Simulation summary

Ho2CTe (R-3m) by r2SCAN+rVV10 => D$_{calc}$ 9.04 g/cc, signed distance to the hull of all other phases (positive above) 6 meV per atom, D(E$_{F}$) 0.10 per eV per atom